Simulation summary

hexagonal Ta2MoN3 [P-6m2] by PBEsol => bulk modulus K 364 GPa